1. hexagonal MoTaS₄ [P6̄m2, no. 187], under biaxial strain of -1.2% in the (0001) plane: PBE+D3(BJ) unit cell dimension a 3.188 angstrom, lattice parameter c 12.04 angstrom, mass per unit volume 6.348 g/cm3, average nearest-neighbor distance ⟨d_NN⟩ 2.424 angstrom, min. Mo–1NN distance 2.406 angstrom, longest Mo–X distance (X = first-shell neighbor) 2.406 angstrom
2. monoclinic ordered Hf₀.₂₅Zr₀.₅Ti₀.₂₅O₂ [Pm, no. 6], under biaxial strain of +2.4% in the (001) plane: DFT-PBEsol unit cell dimension a 5.462 angstrom, b-axis length 3.490 angstrom, lattice parameter c 7.458 angstrom, mass per unit volume 6.496 g/cm3, average nearest-neighbor distance ⟨d_NN⟩ 2.016 angstrom, min. Zr–1NN distance 2.048 angstrom